transition-state theory on HSE06-D3(BJ)//r2SCAN+rVV10 predicts that the reaction O-GaMe2* + O3 → O-GaMe(CH2-OOOH)* (oxidant's insertion; following O-H* + GaMe3 → O-GaMe2* + CH4; the grafted Ga is bonded to one O and one OH of the surface) on SiO2(101) surface (α-cristobalite) bearing 4.9 OH/nm² as single silanols (1.63 nm² surface cell) (remark: not checked against measurements; one determinant describes ozone poorly) has a log10 of the reaction rate per free site in s⁻¹ from the gas at 1 Torr and 100 °C of -3.9, a log10 of the reaction rate per free site in s⁻¹ from the gas at 1 Torr and 200 °C of -2.7, a log10 of the reaction rate per free site in s⁻¹ from the gas at 1 Torr and 300 °C of -1.9 and a log10 of the reaction rate per free site in s⁻¹ from the gas at 1 Torr and 400 °C of -1.2. HSE06 on r2SCAN+rVV10 geometries predicts that a substrate-free HfO2 film 6 cation layers thick, cut parallel to the (100) plane of the antipolar Pbca crystal (Miller indices referred to a 10.0 × 5.2 × 5.0 Å cell, under -3% biaxial strain, clean surfaces) (remark: not checked against measurements) has an energy of the bulk counterpart under the same strain above the strain-free bulk P21/c phase of 147.9 meV per cation. r2SCAN on HSE06 geometries predicts that a technetium substitutional in elemental silicon-I (charge +1, spin 1, about Td symmetry, nucleus: Si with 3 Si at 2.36 Å and 1 Tc at 2.42 Å, 2.42 Å from the atom with the most spin, mean of 4 alike) (remark: not fully relaxed; the isotropic part lacks core polarization) has a Fermi-contact hyperfine coupling a for silicon-29 of 25.6 MHz and an axial spin-dipolar term b of the ²⁹Si A-tensor (A∥ = a_iso + 2b) of 1.45 MHz. rev-vdW-DF2 gives CH3CNHCH2 adsorbed on Ru(10-15) a shortest C–Ru bond length between adsorbate and surface of 2.02 Å, a shortest N–Ru bond length between adsorbate and surface of 2.19 Å, a max. C-N bond length (adsorbate) of 1.47 Å and a r(C–C) within the adsorbate of 1.50 Å.